DFT results

Q: What does r²SCAN+rVV10 give for Cl-adsorbed NiAl(110) (θ = 4.3 Cl/nm², initially adsorbate-free surface) (periodic surface cell, 0.92 nm² in area) (remark: from a provisional projection)?
A: The mean Cl-Ni ICOHP (added Cl bonded to 1 Al and 1 Ni) is -1.11 eV, the mean Cl-Ni bond order ICOBI (added Cl bonded to 1 Al and 1 Ni) is 0.18, the mean Cl-Al ICOHP (added Cl bonded to 1 Al and 1 Ni) is -4.76 eV and the mean Cl-Al bond order ICOBI (added Cl bonded to 1 Al and 1 Ni) is 0.57.